Simulation summary

revM06 predicts that Li2GeSeTe (space group P21/m) has a calculated smallest valence-to-conduction band gap at the same k-point of 3.162 eV. HSE06 predicts that YSc2InN4 (space group Cmmm) (-0.5% biaxial strain in the (001) plane) has a calculated smallest valence-to-conduction band gap at the same k-point of 1.803 eV, a strain energy of 0.942 meV atom⁻¹ and a ⟨σ∥⟩ (tension positive) of -2.154 GPa. HSE06 predicts that SrCaAgAs (space group No. 216) has a calculated smallest valence-to-conduction band gap at the same k-point of 0.253 eV. r2SCAN predicts that AgTlSe (space group No. 62) has a calculated smallest valence-to-conduction band gap at the same k-point of 0.921 eV. HSE12s+SOC gives BaSrZnAs2 (space group No. 36) a calculated smallest valence-to-conduction band gap at the same k-point of 1.069 eV and a hole effective mass (harmonic mean over directions) of 0.275 mₑ. GAM predicts that Mg3Zn2O5 (space group R-3m) (+1.6% biaxial strain in the (0001) plane) has a calculated smallest valence-to-conduction band gap at the same k-point of 2.708 eV. DD-r2SCANH predicts that HfTi2S6 (space group No. 148) (fixed HfZr2S6 cell) (remark: doubtful: the cells may differ in a second way, such as a distortion that only some of them made, so their differences needn't come from the stated change) has a calculated smallest valence-to-conduction band gap at the same k-point of 1.573 eV. HSE06 predicts that ScGaAl2N4 (space group No. 10) has a calculated smallest valence-to-conduction band gap at the same k-point of 3.111 eV.